## NbSi2 [P6_222, #180], C40 structure, in tension along [2-1-10], other stresses relaxed
r²SCAN results
transverse strain (along [0001], at 15% tensile strain): -2.3 %
transverse strain (along [0001], at 17.5% tensile strain): -2.8 %
transverse strain (along [0001], at 20% tensile strain): -3.5 %
transverse strain (along [0001], at 22.5% tensile strain): -4.3 %

## InP [P6_3mc, #186], wurtzite structure, in tension along [0001], other stresses relaxed
r²SCAN results
transverse strain (perpendicular to the load and to [2-1-10], at 1% tensile strain): -0.2 %
transverse strain (perpendicular to the load and to [2-1-10], at 2.5% tensile strain): -0.5 %
transverse strain (perpendicular to the load and to [2-1-10], at 5% tensile strain): -1.0 %
transverse strain (perpendicular to the load and to [2-1-10], at 7.5% tensile strain): -1.3 %
transverse strain (perpendicular to the load and to [2-1-10], at 10% tensile strain): -1.6 %
transverse strain (perpendicular to the load and to [2-1-10], at 12.5% tensile strain): -1.8 %

## Hf [P6_3/mmc, #194], in tension along [10-10], other stresses relaxed
r²SCAN results
remark: past the first instability in r2SCAN
transverse strain (perpendicular to the load and to [-12-10], at 7.5% tensile strain): -2.2 %
transverse strain (perpendicular to the load and to [-12-10], at 10% tensile strain): -3.3 %
transverse strain (perpendicular to the load and to [-12-10], at 12.5% tensile strain): -4.7 %
transverse strain (perpendicular to the load and to [-12-10], at 15% tensile strain): -6.0 %
transverse strain (perpendicular to the load and to [-12-10], at 17.5% tensile strain): -7.3 %
transverse strain (perpendicular to the load and to [-12-10], at 20% tensile strain): -8.7 %

## NTi [Fm-3m, #225], ordered alloy with fluorine at a site fraction x = 1/8 on the nitrogen sublattice, neutral Ti8N7F cell of symmetry Fm-3m, in tension along [100], other stresses relaxed
r²SCAN results
transverse strain (perpendicular to the load and to [010], at 1% tensile strain): -0.2 %
transverse strain (perpendicular to the load and to [010], at 2.5% tensile strain): -0.5 %
transverse strain (perpendicular to the load and to [010], at 5% tensile strain): -0.9 %
transverse strain (perpendicular to the load and to [010], at 7.5% tensile strain): -1.3 %
transverse strain (perpendicular to the load and to [010], at 10% tensile strain): -1.7 %
transverse strain (perpendicular to the load and to [010], at 12.5% tensile strain): -2.1 %

## BAs [F-43m], in tension along [210], other stresses relaxed
r²SCAN results
transverse strain (perpendicular to the load and to [001], at 1% tensile strain): -0.1 %
transverse strain (perpendicular to the load and to [001], at 2.5% tensile strain): -0.2 %
transverse strain (perpendicular to the load and to [001], at 5% tensile strain): -0.3 %
transverse strain (perpendicular to the load and to [001], at 7.5% tensile strain): -0.4 %
transverse strain (perpendicular to the load and to [001], at 10% tensile strain): -0.4 %
transverse strain (perpendicular to the load and to [001], at 12.5% tensile strain): -0.4 %

## AlNi [Pm-3m, #221], under a constant hydrostatic tension of 2 GPa, in tension along [100], other stresses relaxed, stress and strain counted from the hydrostatic state
r²SCAN results
remark: past the first instability in r2SCAN
transverse strain (perpendicular to the load and to [010], at 40% tensile strain): -10.5 %
transverse strain (perpendicular to the load and to [010], at 42.5% tensile strain): -10.7 %
transverse strain (perpendicular to the load and to [010], at 45% tensile strain): -10.8 %
transverse strain (perpendicular to the load and to [010], at 47.5% tensile strain): -10.9 %
transverse strain (perpendicular to the load and to [010], at 50% tensile strain): -11.0 %
transverse strain (perpendicular to the load and to [010], at 52.5% tensile strain): -11.1 %

## TeZn [F-43m, #216], in tension along [111], other stresses relaxed
r²SCAN results
transverse strain (perpendicular to the load and to [1-10], at 13.5% tensile strain): -1.7 %
transverse strain (perpendicular to the load and to [1-10], at 15% tensile strain): -1.7 %
transverse strain (perpendicular to the load and to [1-10], at 17.5% tensile strain): -1.3 %

## GeTe [R3m, #160], polar rhombohedral structure, in compression along [2-1-10], other stresses relaxed
r²SCAN results
remark: past the first instability in r2SCAN
transverse strain (perpendicular to the load and to [01-10], at 14% compressive strain): 8.0 %
transverse strain (perpendicular to the load and to [01-10], at 16% compressive strain): 8.8 %
transverse strain (perpendicular to the load and to [01-10], at 18% compressive strain): 9.8 %
transverse strain (perpendicular to the load and to [01-10], at 19% compressive strain): 10.7 %
transverse strain (perpendicular to the load and to [01-10], at 19.5% compressive strain): 10.8 %
transverse strain (perpendicular to the load and to [01-10], at 20% compressive strain): 10.5 %

## AlP [F-43m], in tension along [110], other stresses relaxed
r²SCAN results
transverse strain (perpendicular to the load and to [001], at 30% tensile strain): -0.3 %

## B2Ti [P6/mmm, #191], AlB2-type structure, in tension along [2-1-10], other stresses relaxed
r²SCAN results
transverse strain (along [0001], at 15% tensile strain): -2.3 %
transverse strain (along [0001], at 17.5% tensile strain): -2.5 %

## AlCo [Pm-3m, #221], in compression along [100], other stresses relaxed
r²SCAN results
remark: run without spin, though a magnetic state lies lower at the highest stress; past the first instability in r2SCAN
transverse strain (perpendicular to the load and to [010], at 8% compressive strain): 2.2 %
transverse strain (perpendicular to the load and to [010], at 10% compressive strain): 2.9 %
transverse strain (perpendicular to the load and to [010], at 12% compressive strain): 3.5 %
transverse strain (perpendicular to the load and to [010], at 14% compressive strain): 4.2 %
transverse strain (perpendicular to the load and to [010], at 16% compressive strain): 5.0 %
transverse strain (perpendicular to the load and to [010], at 18% compressive strain): 5.8 %

## KTaO3 [Pm-3m], cubic perovskite structure, in tension along [110], other stresses relaxed
r²SCAN results
remark: run without spin, though a magnetic state lies lower at the highest stress; past the first instability in r2SCAN
transverse strain (along [001], at 1% tensile strain): -0.1 %
transverse strain (along [001], at 2.5% tensile strain): -0.3 %
transverse strain (along [001], at 5% tensile strain): -0.5 %
transverse strain (along [001], at 7.5% tensile strain): -0.8 %
transverse strain (along [001], at 10% tensile strain): -1.0 %
transverse strain (along [001], at 12.5% tensile strain): -1.2 %

## V [Im-3m, #229], in tension along [100], other stresses relaxed
r²SCAN results
remark: past the first instability in r2SCAN
transverse strain (along [010], at 7.5% tensile strain): -2.4 %
transverse strain (along [010], at 10% tensile strain): -3.1 %
transverse strain (along [010], at 12.5% tensile strain): -3.8 %
transverse strain (along [010], at 15% tensile strain): -4.5 %
transverse strain (along [010], at 17.5% tensile strain): -5.2 %
transverse strain (along [010], at 18.8% tensile strain): -5.6 %

## CHf [Fm-3m, #225], in tension along [100], other stresses relaxed
r²SCAN results
remark: past the first instability in r2SCAN
transverse strain (perpendicular to the load and to [010], at 10% tensile strain): -1.4 %
transverse strain (perpendicular to the load and to [010], at 12.5% tensile strain): -1.7 %
transverse strain (perpendicular to the load and to [010], at 15% tensile strain): -2.0 %
transverse strain (perpendicular to the load and to [010], at 17.5% tensile strain): -2.2 %
transverse strain (perpendicular to the load and to [010], at 20% tensile strain): -2.4 %
transverse strain (perpendicular to the load and to [010], at 22.5% tensile strain): -2.5 %

## S2Sn [P-3m1, #164], 1T polytype, in tension along [2-1-10], other stresses relaxed
r2SCAN+rVV10 results
remark: past the first instability in r2SCAN+rVV10
transverse strain (perpendicular to the load and to [01-10], at 32.5% tensile strain): -12.7 %
transverse strain (perpendicular to the load and to [01-10], at 35% tensile strain): -14.0 %

## ClNa [Fm-3m, #225], in tension along [110], other stresses relaxed
r²SCAN results
remark: past the first instability in r2SCAN
transverse strain (perpendicular to the load and to [001], at 28.7% tensile strain): -3.9 %
transverse strain (perpendicular to the load and to [001], at 30% tensile strain): -3.8 %
transverse strain (perpendicular to the load and to [001], at 32.5% tensile strain): -3.4 %
transverse strain (perpendicular to the load and to [001], at 35% tensile strain): -3.1 %
transverse strain (perpendicular to the load and to [001], at 37.5% tensile strain): -2.6 %